First-principles data

With r2SCAN, we obtain for MgPt4Ga3 (R-3m) (8 GPa) a density of states within about 0.2 eV of the Fermi level of 0.261 states/eV per atom.

With r2SCAN, we obtain for Ag2Cu2Al (Imm2) (under uniaxial strain of -1% in the [100] direction) a volume of 14 Å³/atom.

Calculations on RbAu2PSe4 (I222) with MVS yield an electron effective mass of 0.78 m_e.

With DD-RSH-CAM, we obtain for Cs2K2ZrSe4 (C222) a calculated smallest direct gap of 4.673 eV.

With rev-vdW-DF2, we obtain for LiTaI6 (C2/m) a formation energy of -0.9 eV/atom.

With r2SCAN, we obtain for MgBe3Ge4P8 (C2) (ε_biax = -2.25% in the (001) plane, all other strains zero) a calculated smallest direct gap of 1.154 eV.

With PBEsol+SOC, we obtain for Ta5Mn4Fe (P4/mmm) a magnetic moment of 0.1 μB/atom.

Calculations on Ta2NbIr3In3 (Amm2) with LDA yield a density of states within about 0.2 eV of the Fermi level of 0.432 states/eV per atom.

Calculations on ordered MgYRh2Sn0.5Si1.5 (C2/m) with r²SCAN+SOC yield a density of states within about 0.4 eV of the Fermi level of 0.432 states/eV per atom.

Calculations on VSeS (R-3m) with r²SCAN+D3(BJ) yield a magnetic moment of 0.3 μB/atom.

Calculations on Pt2CuAl4 (I4/mmm) with r2SCAN yield an elastic constant C44 of 61.16 GPa, a Poisson's ratio (Hill average) of 0.289, a longitudinal speed of sound in a polycrystal of 4.989 km/s, a transverse speed of sound in a polycrystal of 2.717 km/s and an elastic Debye temperature of 366.6 K.

Calculations on Co4Al3Ge (Pmmm) (-2% uniaxial strain along [001]) with PET-OMat-S (machine-learned potential) yield an energy relative to the unstrained cell of 2.050 meV/atom and a uniaxial stress, positive in tension of -2.707 GPa.

Calculations on Ir2Ni (P-3m1) with HSE06 yield a density of states within about 0.2 eV of the Fermi level of 0.714 states/eV per atom and a mean Fermi velocity of 6.291 10⁵ m/s.

With PBEsol, we obtain for Li6MoO6 (R-3) a formation energy of -2.1 eV/atom.

With r2SCAN, we obtain for Rb2K2AgAuAs2 (Pm) a volume of 31 Å³/atom.

Calculations on La2Ir3CuGa4 (P-4m2) (under biaxial strain of +1% in the (110) plane) with HSE06 yield a volume of 19 Å³/atom.